Calculated properties

- model ruthenium native oxide, disordered RuO<sub>2</sub> on Ru(0001), OH density 3.8 per nm², MoCl5 adsorbed on a full inhibitor layer of aniline (bound by aniline + OH* → C6H6N* + H2O; 3.8 per nm²), less one molecule per cell,, A = 1.57 nm² per cell: r2SCAN+rVV10 (remark: one patch of a glass that a learned potential made) nearest-neighbor distance from the molecule's Cl to inhibitor H 2.26 Å, nearest-neighbour distance from the molecule's Cl to surface Ru 2.56 Å, h(Mo) of the precursor above the uppermost heavy atom of the unperturbed layer -2.1 Å, Bader net charge of the adsorbate -0.65 e
- uncovered cubic TaN(100) in a distorted form, reaction Ru(dmbd)(CO)3 → Ru(dmbd)(CO)2* + CO* (Ru(dmbd)(CO)3 = tricarbonyl(2,3-dimethylbutadiene)ruthenium), A = 1.54 nm² per cell: r2SCAN+rVV10 (remark: a structure isn't fully relaxed; an unconfirmed saddle; the ideal slab's distortion is peculiar to this cell) net Bader charge of the reacting Ta atom at the TS 2.09 e, net Bader charge of the reacting Ru atom at the TS 0.69 e, net Bader charge of the reacting C atom at the TS 0.51 e
- chlorinated monoclinic HfO<sub>2</sub>(-111) slab with a terminal Cl density of 2.3 nm⁻² and a bridging Cl density of 6.9 nm⁻², methoxo(methyl)bis(methylcyclopentadienyl)hafnium adsorbed, A = 1.31 nm² per cell: transition-state theory on optB88-vdW//r2SCAN+rVV10 (remark: not checked against measurements; includes the strain of a crowded layer) E<sub>a</sub>(molecular desorption, 250 °C) in the Arrhenius rate law 0.84 eV, log10 k<sub>des</sub> (k<sub>des</sub> in s⁻¹) for desorption of the intact molecule at 150 °C 8.7, log10 k<sub>des</sub> (k<sub>des</sub> in s⁻¹) for desorption of the intact molecule at 250 °C 10.6, log10 k<sub>des</sub> (k<sub>des</sub> in s⁻¹) for desorption of the intact molecule at 350 °C 11.9, log10 k<sub>des</sub> (k<sub>des</sub> in s⁻¹) for desorption of the intact molecule at 450 °C 12.8
- clean Mo(110) surface, reaction InCp → In* + C5H5* (InCp = (cyclopentadienyl)indium) at a full inhibitor layer of butanethiol (bound by BuSH → C4H9S* + ½ H2; 5.9 per nm²), 1.54 nm² periodic slab, gas held at 10 Pa: transition-state theory on r2SCAN+rVV10 (remark: not checked against measurements; a higher saddle may lie on the way; from a constrained structure, not a true saddle; other bonds change too; the inhibitors move aside, over an unknown barrier; the product can fall back, so it assumes a further step that takes 1 s; the top may be a constrained point on the way into the layer; with estimated vibrations) log10 of the site-normalized net reaction rate in s⁻¹ at 150 °C, with competing channels neglected -28.6, log10 of the site-normalized net reaction rate in s⁻¹ at 250 °C, with competing channels neglected -25.8, log10 of the site-normalized net reaction rate in s⁻¹ at 350 °C, with competing channels neglected -23.8
- amorphous Si3N4 with 4.3 NH2 and 4.3 NH per nm², tris(acetylacetonato)rhodium adsorbed, 2.33 nm² cell, gas at 10 Pa: transition-state theory on optB88-vdW//r2SCAN+rVV10 (remark: not checked against measurements; one patch of a glass that a learned potential made; the slab has a lower form) log10 θ<sub>eq</sub> of the intact molecule at 250 °C, neglecting reactions -4.3
- clean (100) surface of TiN, reaction Mo(cht)(CO)3 → C10H7MoO3* + H* (by C-H scission, on the surface's metal atoms; Mo(cht)(CO)3 = tricarbonyl(cycloheptatriene)molybdenum) at a full inhibitor layer of 3-hexyne (bound by hexyne → C6H9* + ½ H2; 2.8 per nm²), A = 1.78 nm² per cell: optB88-vdW//r2SCAN+rVV10 (remark: not checked against measurements; a product has no bond to the surface, and might desorb) adsorbed-product state energy with respect to the isolated reactants 0.36 eV
- clean W(110) surface, reaction [C2H6N]* + Hf(MeCp)2Me2 → Me* + [C2H6N]Hf(MeCp)2Me (Hf(MeCp)2Me2 = dimethylbis(methylcyclopentadienyl)hafnium) at a full inhibitor layer of bis(dimethylamino)dimethylsilane (bound by SiMe2(NMe2)2 → SiC4H12N* + C2H6N*; 1.3 per nm²), A = 1.48 nm² per cell: rev-vdW-DF2//r2SCAN+rVV10 (remark: not checked against measurements) adsorbed-product state energy with respect to the isolated reactants -0.04 eV
- bare Cu(111), HfI4 adsorbed on a full inhibitor layer of butylphosphonic acid (bound by BuPO3H2 → PC4H10O3* + ½ H2; 5.4 per nm²), 1.48 nm² cell, gas at 10 Pa: transition-state theory on rev-vdW-DF2//r2SCAN+rVV10 (remark: not checked against measurements; with estimated vibrations) log10 θ<sub>eq</sub> of the intact molecule at 250 °C, neglecting reactions -11.7
- methylated amorphous SiO<sub>2</sub> with 2.8 × 10¹⁴ Si-CH<sub>3</sub>/cm² and 1.4 × 10¹⁴ OH/cm² (SiOCH model), reaction O-H* + Cu(hfac)2 → O-Cu(hfac)* + Hhfac (Cu(hfac)2 = bis(hexafluoroacetylacetonato)copper), 2.90 nm² periodic slab, gas held at 10 Pa: transition-state theory on HSE06-D3(BJ)//r2SCAN+rVV10 (remark: r2SCAN+rVV10 missed its lab check on sticking probabilities; one patch of a glass that a learned potential made; the slab may have a lower form) E<sub>a</sub>(from adsorbed state, 250 °C) in the Arrhenius rate law 1.20 eV, log10[k(250 °C)/s⁻¹] for the adsorbed precursor state reacting 1.1, lg of the reactive collision probability at the surface at 250 °C -7.6
- ZnO(0001) (wurtzite, hydroxylated, bridging OH 5.6/nm²), MoCl5 adsorbed on a full inhibitor layer of aniline (bound by aniline + OH* → C6H6N* + H2O; 4.9 per nm²), A = 1.44 nm² per cell: transition-state theory on HSE06-D3(BJ)//r2SCAN+rVV10 (remark: not checked against measurements; the adsorbed precursor is ionized, so this holds only at about one per cell; the polar slab has an unscreened field; with estimated vibrations) E<sub>a</sub>(molecular desorption, 400 °C) in the Arrhenius rate law 0.82 eV, log10 k<sub>des</sub> (k<sub>des</sub> in s⁻¹) for desorption of the intact molecule at 250 °C 8.6, log10 k<sub>des</sub> (k<sub>des</sub> in s⁻¹) for desorption of the intact molecule at 400 °C 10.4, log10 k<sub>des</sub> (k<sub>des</sub> in s⁻¹) for desorption of the intact molecule at 550 °C 11.5
- bare NiSi(010), in the setting Pnma, whose b is the shortest axis, tetrakis(dimethylamido)hafnium adsorbed on a full inhibitor layer of butanethiol (bound by BuSH → C4H9S* + H*; 4.4 per nm²), less one molecule per cell,, 1.13 nm² cell: r2SCAN+rVV10 (remark: not checked against measurements; crowded by its periodic images; the reference layer relaxed to a lower form; the slab has a lower form) molecular ΔE<sub>ads</sub> (negative for binding) -0.65 eV
- La<sub>2</sub>O<sub>3</sub>(0001) (hexagonal, hydroxylated, 10.0 OH/nm²), tricarbonyl(trimethylenemethane)ruthenium adsorbed on a full inhibitor layer of aniline (bound by aniline + OH* → C6H6N* + H2O; 3.3 per nm²), A = 1.20 nm² per cell: transition-state theory on r2SCAN+rVV10 (remark: not checked against measurements; the slab has a lower form; the surface has many forms, and lower ones may exist; with estimated vibrations) E<sub>a</sub>(molecular desorption, 250 °C) in the Arrhenius rate law 0.59 eV, log₁₀ of the Arrhenius prefactor for desorption of the intact molecule, in s⁻¹, at 250 °C 17.6, log10 k<sub>des</sub> (k<sub>des</sub> in s⁻¹) for desorption of the intact molecule at 150 °C 10.5, log10 k<sub>des</sub> (k<sub>des</sub> in s⁻¹) for desorption of the intact molecule at 250 °C 11.9, log10 k<sub>des</sub> (k<sub>des</sub> in s⁻¹) for desorption of the intact molecule at 350 °C 12.8
- hydroxylated monoclinic ZrO2(-111), with 4.5 bridging OH per nm², reaction MoCl5 → MoCl4* + Cl* at a full inhibitor layer of ethanol (bound by EtOH + OH* → C2H5O* + H2O; 4.5 per nm²), less one molecule per cell,, 1.33 nm² cell, gas at 10 Pa: transition-state theory on HSE06-D3(BJ)//r2SCAN+rVV10 (remark: not checked against measurements; from a constrained structure, not a true saddle; in the adsorbed product the ligand only bridges to the surface; no saddle was found; other bonds change too; the product can fall back, so it assumes a further step that takes 1 s; with estimated vibrations) log10 of the site-normalized net reaction rate in s⁻¹ at 250 °C, with competing channels neglected 4.1, log10 of the site-normalized net reaction rate in s⁻¹ at 400 °C, with competing channels neglected 4.1, log10 of the site-normalized net reaction rate in s⁻¹ at 550 °C, with competing channels neglected 4.0
- clean Ru(0001) surface, bis(cyclopentadienyl)cobalt adsorbed on a full inhibitor layer of acetylacetone (enol) (bound by Hacac → C5H7O2* + ½ H2; 2.5 per nm²), 1.57 nm² periodic slab, gas held at 10 Pa: transition-state theory on r2SCAN+rVV10 (remark: not checked against measurements; with estimated vibrations) log10 θ<sub>eq</sub> of the intact molecule at 250 °C, neglecting reactions -4.8
- amorphous Si<sub>2</sub>N<sub>2</sub>O with surface coverages of 1.7 nm⁻² for NH<sub>2</sub>, 3.4 nm⁻² for OH and 3.4 nm⁻² for NH, reaction N-H* + Ru(PhEt)(Et-chd) → N-Ru(PhEt)(Et-chd·H)* (Ru(PhEt)(Et-chd) = (1-ethyl-1,4-cyclohexadiene)(ethylbenzene)ruthenium), 1.18 nm² periodic slab, gas held at 10 Pa: transition-state theory on optB88-vdW//r2SCAN+rVV10 (remark: r2SCAN+rVV10 missed its lab check on sticking probabilities; a lower path may exist; its edge-sharing tetrahedra may be unusually reactive; one patch of a glass that a learned potential made; the product can fall back, so it assumes a further step that takes 1 s; the slab has a lower form; with estimated vibrations) log10 of the site-normalized net reaction rate in s⁻¹ at 150 °C, with competing channels neglected -18.3, log10 of the site-normalized net reaction rate in s⁻¹ at 250 °C, with competing channels neglected -17.9, log10 of the site-normalized net reaction rate in s⁻¹ at 350 °C, with competing channels neglected -17.6, log10 of the site-normalized net reaction rate in s⁻¹ at 450 °C, with competing channels neglected -17.4
- Ru(0001) covered by a disordered RuO<sub>2</sub> film with 3.8 OH per nm², modelling ruthenium's native oxide, compared with amorphous SiO<sub>2</sub> at 4.1 OH per nm², initial uptake of bis(cyclopentadienyl)ruthenium with no inhibitor, 10 Pa precursor partial pressure: transition-state theory on rev-vdW-DF2//r2SCAN+rVV10 (no better than guessing on published processes) (remark: this method missed its lab check on sticking probabilities; first steps on ideal surfaces, not a film's selectivity; one patch of a glass that a learned potential made; the slab has a lower form; this approach missed its lab check on selectivity) lg of the uptake rate on surface-oxidised Ru relative to that on SiO<sub>2</sub>, at 150 °C 7.2, lg of the uptake rate on surface-oxidised Ru relative to that on SiO<sub>2</sub>, at 250 °C 5.0, lg of the uptake rate on surface-oxidised Ru relative to that on SiO<sub>2</sub>, at 350 °C 3.6
- amorphous WO<sub>3</sub> surface (4.1 OH nm⁻²) representing the native oxide on W compared with the amorphous SiO<sub>2</sub> surface (4.1 OH nm⁻²), initial uptake of (1-ethyl-1,4-cyclohexadiene)(ethylbenzene)ruthenium with no inhibitor, 10 Pa precursor partial pressure: transition-state theory on rev-vdW-DF2//r2SCAN+rVV10 (no better than guessing on published processes) (remark: this method missed its lab check on sticking probabilities; first steps on ideal surfaces, not a film's selectivity; one patch of a glass that a learned potential made; the limits are for a further step that takes 1 s or no time; the reference surface relaxed to a lower form; the slab has a lower form; this approach missed its lab check on selectivity; uptake on SiO2 is rough; uptake on oxidised W is rough) lower limit of log10 of the uptake rate on oxidized W over that on SiO<sub>2</sub> at 150 °C -7.0, lower limit of log10 of the uptake rate on oxidized W over that on SiO<sub>2</sub> at 250 °C -5.7, lower limit of log10 of the uptake rate on oxidized W over that on SiO<sub>2</sub> at 350 °C -4.7, upper estimate of the log10 relative uptake rate, surface-oxidized W versus SiO<sub>2</sub>, at 150 °C 3.6, upper estimate of the log10 relative uptake rate, surface-oxidized W versus SiO<sub>2</sub>, at 250 °C 5.8, upper estimate of the log10 relative uptake rate, surface-oxidized W versus SiO<sub>2</sub>, at 350 °C 5.5
- clean Pt(111) surface, reaction Ru(tmm)(CO)3 → Ru(tmm)(CO)2* + CO* (Ru(tmm)(CO)3 = tricarbonyl(trimethylenemethane)ruthenium) at a full inhibitor layer of 3-hexyne (bound by hexyne → C6H9* + ½ H2; 3.0 per nm²), 1.67 nm² periodic slab, gas held at 10 Pa: transition-state theory on rev-vdW-DF2//r2SCAN+rVV10 (remark: not checked against measurements; a higher saddle may lie on the way; a surface atom is drawn up, over an unknown barrier; an unconfirmed saddle; the inhibitors move aside, over an unknown barrier; the product can fall back, so it assumes a further step that takes 1 s; with estimated vibrations) log10 of the site-normalized net reaction rate in s⁻¹ at 150 °C, with competing channels neglected -30.8, log10 of the site-normalized net reaction rate in s⁻¹ at 250 °C, with competing channels neglected -27.4, log10 of the site-normalized net reaction rate in s⁻¹ at 350 °C, with competing channels neglected -25.2
- Ge(100)-(2×1):H with one H per dimer atom, reaction Si2H6 → SiH3* + SiH3*, A = 1.28 nm² per cell: HSE06-D3(BJ)//r2SCAN+rVV10 (remark: r2SCAN+rVV10 missed its lab check on barriers; a lower path may exist) transition-state energy relative to the adsorbed state 2.56 eV, ΔE‡ relative to the separated reactants 2.00 eV
- amorphous Al2O3 with 7.2 OH per nm², MoCl5 adsorbed on a full inhibitor layer of FC6H4NH2 (bound by FC6H4NH2 + OH* → C6H5NF* + H2O; 3.6 per nm²), 1.11 nm² cell, gas at 10 Pa: transition-state theory on HSE06-D3(BJ)//r2SCAN+rVV10 (remark: not checked against measurements; one patch of a glass that a learned potential made; the adsorbed precursor is ionized, so this holds only at about one per cell; the slab has a lower form; with estimated vibrations) log10 θ<sub>eq</sub> of the intact molecule at 400 °C, neglecting reactions -3.1
- clean Co(0001) surface, reaction RuCpEt(CO)2 → C9H9O2Ru* + H* (by C-H scission; RuCpEt(CO)2 = dicarbonyl(cyclopentadienyl)(ethyl)ruthenium), A = 0.84 nm² per cell: r2SCAN+rVV10 d<sub>TS</sub>(C–H) of the bond cleaved in the reaction 1.58 Å, lower bound on the magnitude of the imaginary vibrational frequency at the transition state 761 1/cm, ZPE(TS) − ZPE(separated reactants) -0.22 eV